[r²SCAN with spin-orbit coupling] SrBiO2I (I4mm, no. 107): VB-edge spin splitting Δ_v from r2SCAN = 0.000 meV, r2SCAN-calculated Rashba SOC parameter α of the VB edge = 0.00 eV Å, CB-edge spin splitting Δ_c from r2SCAN = 404 meV, Rashba parameter at the conduction band minimum (r2SCAN) = 1.71 eV Å, proportion of conduction band edge spin polarization along one axis, r2SCAN meta-GGA = 50 %
[r²SCAN with spin-orbit coupling] CuNbCl6 (R3, no. 146): VB-edge spin splitting Δ_v from r2SCAN = 6 meV, r2SCAN-calculated Rashba SOC parameter α of the VB edge = 0.05 eV Å, r²SCAN VB-edge uniaxial spin fraction = 100 %, overall single-axis fraction of the VBM spin texture (r2SCAN) = 97 %, CB-edge spin splitting Δ_c from r2SCAN = 11 meV
[r²SCAN with spin-orbit coupling] Cs4PbSe3 (Amm2, no. 38): VB-edge spin splitting Δ_v from r2SCAN = 2 meV, r2SCAN-calculated Rashba SOC parameter α of the VB edge = 0.08 eV Å, r²SCAN VB-edge uniaxial spin fraction = 94 %, CB-edge spin splitting Δ_c from r2SCAN = 216 meV, Rashba parameter at the conduction band minimum (r2SCAN) = 0.73 eV Å
[r²SCAN with spin-orbit coupling] Ba11Sb3Te5F21 (P3m1, no. 156): VB-edge spin splitting Δ_v from r2SCAN = 142 meV, CB-edge spin splitting Δ_c from r2SCAN = 3 meV, Rashba parameter at the conduction band minimum (r2SCAN) = 0.33 eV Å, proportion of conduction band edge spin polarization along one axis, r2SCAN meta-GGA = 50 %, r2SCAN overall share of conduction-band-edge spins along a single axis = 50 %
[r²SCAN with spin-orbit coupling] CsSn2IBr4 (I4/mcm, no. 140): VB-edge spin splitting Δ_v from r2SCAN = 0.000 meV, r2SCAN-calculated Rashba SOC parameter α of the VB edge = 0.00 eV Å, CB-edge spin splitting Δ_c from r2SCAN = 0.000 meV, Rashba parameter at the conduction band minimum (r2SCAN) = 0.00 eV Å, ΔE_valley (VBM, r2SCAN) = 0.000 meV
[r²SCAN with spin-orbit coupling] RbPd2Se3 (R-3m, no. 166): VB-edge spin splitting Δ_v from r2SCAN = 0.000 meV, r2SCAN-calculated Rashba SOC parameter α of the VB edge = 0.00 eV Å, CB-edge spin splitting Δ_c from r2SCAN = 0.000 meV, Rashba parameter at the conduction band minimum (r2SCAN) = 0.00 eV Å, ΔE_valley (VBM, r2SCAN) = 0.000 meV
[r²SCAN with spin-orbit coupling] KHgI (P4/nmm, no. 129): VB-edge spin splitting Δ_v from r2SCAN = 0.000 meV, r2SCAN-calculated Rashba SOC parameter α of the VB edge = 0.00 eV Å, CB-edge spin splitting Δ_c from r2SCAN = 0.000 meV, Rashba parameter at the conduction band minimum (r2SCAN) = 0.00 eV Å, ΔE_valley (VBM, r2SCAN) = 0.000 meV
[r²SCAN with spin-orbit coupling] CaMgTe2 (R-3m, no. 166): VB-edge spin splitting Δ_v from r2SCAN = 0.000 meV, r2SCAN-calculated Rashba SOC parameter α of the VB edge = 0.00 eV Å, CB-edge spin splitting Δ_c from r2SCAN = 0.000 meV, Rashba parameter at the conduction band minimum (r2SCAN) = 0.00 eV Å, ΔE_valley (VBM, r2SCAN) = 0.000 meV